DFT results

Within CHGNet 0.3.0+D3(BJ) (machine-learned potential), C₂H₂N₂S₂ (Pbca) (P = 1.5 GPa) (remark: doubtful: it relaxed to a cell whose proportions differ from the given one's by over 8%) is found to have a lowest optical phonon at the zone centre (negative if imaginary) of 19.07 cm⁻¹.
PtFe₂Mo (I4̄m2) was studied in r2SCAN (remark: doubtful), where its density of states within about 0.2 eV of the Fermi level equals 0.687 states/eV per atom, its mean Fermi velocity equals 2.945 10⁵ m/s, its spin polarisation near the Fermi level equals -18.97 %, its largest spin moment on one atom equals 2.761 μB and its orbital moment of the most magnetic element equals 0.061 μB.
Within PBEsol, Zn₆SSeTe₄ (Cm) is found to have a formation energy of -0.4 eV/atom.
Within HSE06, Fe₁₇Lu₂ (R3̄m) (remark: doubtful: it includes the strain energy of another functional's geometry) is found to have a formation energy of 0.2 eV/atom.
Al₃Ga₃ScN₇ (Cm) (-4.5% axial strain along [010] at fixed cross-section) was studied in PBEsol, where its theoretical smallest direct gap equals 2.837 eV.
CrGe₂ (P6₂22) was studied in PBEsol, where its volume equals 14 Å³/atom.
NiPd₄Co₅ (P3m1) (+2% axial strain along [11̄00] at fixed cross-section) was studied in PET-OMat-S (machine-learned potential), where its energy relative to the unstrained cell equals 4.257 meV/atom and its uniaxial stress, positive in tension equals 5.196 GPa.
Pb₃MgS₂SeTe (I4mm) was studied in HSE06, where its theoretical band gap equals 1.3 eV.
C₁₀H₆I₂N₂O₄ (P1̄) was studied in r2SCAN+D4, where its formation energy equals -0.3 eV/atom.
C8H8N2Se2 (C2/c) (at 3 GPa) was studied in HSE06+D3(BJ), where its theoretical band gap equals 1.4 eV.
HfNb2NiSi4 (Pm) was studied in MACE-MPA-0 (machine-learned potential), where its volume equals 15 Å³/atom.
Within Stillinger-Weber (force field), Zn₄Hg₂SSe₅ (Cm) is found to have a shear modulus (Hill average) of 25.66 GPa, a Young's modulus (Hill average) of 67.90 GPa, a Poisson's ratio (Hill average) of 0.323, a longitudinal speed of sound in a polycrystal of 3.952 km/s, a transverse speed of sound in a polycrystal of 2.021 km/s and an elastic Debye temperature of 233.7 K.
MgAt₂ (P3̄m1) was studied in HSE06+D3, where its bulk modulus equals 13 GPa.
Au₃YbB₂ (P6/mmm) was studied in PBEsol, where its elastic constant C44 equals 64.67 GPa, its Poisson's ratio (Hill average) equals 0.352, its longitudinal speed of sound in a polycrystal equals 3.896 km/s, its transverse speed of sound in a polycrystal equals 1.862 km/s and its elastic Debye temperature equals 252.9 K.
Within PBEsol, CsRbSrH4 (Cmcm) (on the lattice of CsRbCaH4) is found to have a theoretical band gap of 2.6 eV.
Within HSE06, SnIrCuSe₄ (Imma) is found to have a theoretical band gap of 0.9 eV.
Ir₈Ge (I4/mmm) (biaxial ε∥ = +2%, (110) plane) was studied in r2SCAN, where its density of states within about 0.2 eV of the Fermi level equals 1.128 states/eV per atom, its energy relative to the unstrained cell equals 12.32 meV/atom and its mean in-plane stress, positive in tension equals 6.710 GPa.
SnFe₂Zr (Fm3̄m) was studied in r2SCAN (remark: doubtful: a missing or small moment may come from starting with too little spin, or none), where its hole mass (harmonic mean over directions) equals 0.360 m_e, its shear modulus (Hill average) equals 117.6 GPa, its Young's modulus (Hill average) equals 291.5 GPa, its elastic constant C11 equals 346.0 GPa and its elastic constant C12 equals 106.4 GPa.
NaBaAgGeS4 (I-4) was studied in HSE06, where its formation energy equals -1.1 eV/atom.
SnZn₆Sc₆Ge₂ (C2/m) was studied in SevenNet-l3i5 (machine-learned potential), where its formation energy equals -0.5 eV/atom.
ScSeF (C2/m) (on the lattice of InSeF) was studied in vdW-DF-cx, where its theoretical band gap equals 1.9 eV.
Cs8SeSTe2 (P2/m) (on the lattice of Rb8SeSTe2) was studied in SCAN+rVV10 (remark: doubtful), where its hole mass (harmonic mean over directions) equals 1.813 m_e.
Al₃B₃P₄As₂ (P3m1) was studied in HSE06, where its elastic constant C13 equals 50.73 GPa, its elastic constant C33 equals 275.9 GPa, its elastic constant C44 equals 59.75 GPa, its Poisson's ratio (Hill average) equals 0.225, its Vickers hardness (empirical estimate) equals 10.87 GPa and its longitudinal speed of sound in a polycrystal equals 7.934 km/s.
Mo₂V (P2₁/m) was studied in rMS-RPBEl (remark: doubtful: it includes the strain energy of another functional's geometry), where its formation energy equals -0.1 eV/atom.